Calculated properties

When V8O15 (space group P-1) is calculated with r²SCAN+U, the logarithmic volume derivative of the magnetic moment is 0.25 and the bulk modulus B is 207 GPa.
When SnSb₃Te₆ (space group Cm, no. 8) is calculated with r²SCAN+rVV10, the N(EF) is 0.31 per eV per atom.
When TaWAl₆ (space group P4/mmm, no. 123) is calculated with r2SCAN, the avg. Bader vol. (Ta) is 24.2 Å3, the avg. Bader vol. (W) is 33.4 Å3 and the avg. Bader vol. (Al) is 10.8 Å3.
When LaSc(AsO₄)₂ (space group P-3m1, no. 164) is calculated with r2SCAN, the modulus of rigidity (G) is 39.8 GPa, the E is 106 GPa, the Poisson coefficient is 0.33, the ρ_calc is 4.36 g/cm³, the bulk modulus B is 106 GPa and the universal elastic anisotropy (AU) is 1.5.
When Sc₂TiZn₃ (space group P4/mmm, no. 123) is calculated with r2SCAN, the ε2^inter(3 eV) is 12 and the ε2^inter(5 eV) is 6.4.
When NbPd₆Pt₂ (space group C2/m, no. 12) is calculated with r2SCAN, the optical reflectivity R at 450 nm is 65 %, the optical reflectivity R at 550 nm is 65 %, the optical reflectivity R at 633 nm is 65 % and the optical reflectivity R at 650 nm is 65 %.
When La2Pd4GeAs3 (space group P-4m2) is calculated with r2SCAN, the mean atomic volume is 20 Å³/atom.
We ran r²SCAN with spin–orbit coupling on SrTiV₂O₈ (space group P-3m1, no. 164) and found that its hole-band spin splitting is 0.00 meV, its valence-band linear Rashba/Dresselhaus spin-splitting coefficient is 0.00 eV Å, its spin splitting of the conduction band is 0.00 meV and its spin-splitting coefficient αCB is 0.00 eV Å.
When La₄InTe₂Se (space group P2/m, no. 10) is calculated with r²SCAN+rVV10, the mean atomic volume is 33 Å³/atom.
When PdPt₂Zn₄ (space group I4/mmm, no. 139) is calculated with r2SCAN (remark: elastically unstable), the elastic constant C11 is 159 GPa, the elastic constant C12 is 175 GPa, the elastic constant C13 is 116 GPa, the elastic constant C33 is 253 GPa, the elastic constant C44 is 78.3 GPa and the elastic constant C66 is 102 GPa.
We ran r2SCAN on Ba₄HfN₄ (space group P-1, no. 2) and found that its avg. Bader vol. (Ba) is 26.8 Å3, its avg. Bader vol. (Hf) is 13.9 Å3 and its avg. Bader vol. (N) is 20.0 Å3.
We ran r²SCAN+U shifted to the HSE06 gap on BiMnCrO₆ (space group P4₂nm, no. 102) and found that its refractive index at 589 nm (E ⊥ c) is 2.82 and its index of refraction along c at a wavelength of 589 nm is 2.93.
We ran r2SCAN on the 155Gd Mössbauer resonance in gadolinium zirconate (space group C2/m, no. 12) and found that its Gd isomer shift relative to the SmPd₃ source is 0.52 mm/s, its e²qQ for Gd is -6.46 mm/s, its gadolinium electric field gradient (Vzz) is -14.7 ×10²¹ V/m² and its Gd quadrupolar asymmetry parameter ηQ is 0.34.
We ran r2SCAN on LaScRuO6 (space group P312) and found that its plasma energy is 0.97 eV, its r.m.s. Fermi speed is 1.10 ×10⁵ m/s, its ρλ is 62.2 ×10⁻¹⁶ Ω m², its minimum plasma frequency is 0.73 eV, its largest principal plasma frequency is 1.33 eV and its ρ × λ (best axis) is 34.1 ×10⁻¹⁶ Ω m².
We ran HSE06 on Rb₂GeAs₂ (space group Ibam, no. 72) and found that its calculated bandgap is 1.6 eV.
We ran r²SCAN+rVV10 on Hg₆TiAs₄Cl₇ (space group Pa-3, no. 205) and found that its Hg 5d orbital occupancy per atom is 9.9, its occupied Hg 5d band centre relative to the VBM is -7.48 eV, its Ti 3d orbital occupancy per atom is 2.5, its As 4s orbital occupancy per atom is 1.7, its occupied As 4s band centre relative to the VBM is -12.18 eV and its As 4p orbital occupancy per atom is 3.8.